DFT results

Within r2SCAN, the (0001) surface plane of Nb15Ba2O32 [R-3] is found to have a γ_surf of 0.80 J/m^2. Within HSE06, InAsSe [Pbam] is found to have a calculated band-gap energy of 1.24 eV. Ca4Bi2O [I4/mmm] was studied in r2SCAN, where its formation energy per atom equals -1.73 eV/atom. Within r2SCAN, Gd2Si [I4/mcm] is found to have a mean formation energy of a set of vacancies of 1.99 eV. Within r2SCAN, interstitial Mn in ZnBeGe2N4 [I-4] (remark: with the framework broken) is found to have an E_bind (single Mn interstitial) of -5.25 eV. Within r2SCAN, the (31-42) surface plane of Ta11PtN12 [R32] is found to have a γ_surf of 2.38 J/m^2. Within HSEsol, Ta3NiBi12O28 [P1] is found to have a formation energy per atom of -1.56 eV/atom. Within r2SCAN, NbMg2N3 [P21/c] is found to have a net spin moment of 0.00 μB per atom. AlNbTi2 [Cmcm] was studied in r2SCAN (remark: −2.83 eV and −2.50 eV on other faces), where its F adsorption energy (r2SCAN) equals -2.381 eV. The (21-30) surface plane of Ga3Zr5C [P63/mcm] was studied in r2SCAN, where its γ_surf equals 1.88 J/m^2. The (11-3) surface of ZrNi3As2 [C2/m] (no spin) was studied in r²SCAN+rVV10, where its γ_surf equals 1.42 J/m^2. Within r²SCAN+U, Ti4Ni15O24 [P-3m1] is found to have a maximum on-site magnetic moment of 1.69 μB, a magnetization of 0.43 T and a min(E_non-FM) − E_FM of -45 meV per magnetic atom.